Calculated properties

Compound  Space group  Case  Method  Remark  Result
ZnMgGe2O6  C2/c  -  LDA  doubtful: it includes the strain energy of another functional's geometry  mixing energy relative to MgGeO3 and ZnGeO3 in the C2/c structure -1.381 meV atom⁻¹
TiTaCu  P4/nmm  on the lattice of TiWCu  HSE  -  theoretical band gap 0.00 eV
Co9TiTa2  P-3m1  -1.5% (0001) biaxial strain  r²SCAN  -  lowest zone-centre optic mode frequency (negative when imaginary) 111.2 cm⁻¹
SeS2  C2  +1.5% uniaxial strain along [010], other dimensions held  r2SCAN+D3(BJ)  -  nearest-neighbor distance averaged over all atoms 2.109 Å; shortest Se–neighbor distance in the first coordination shell 2.233 Å; distance from selenium to the furthest atom in its first coordination sphere 2.233 Å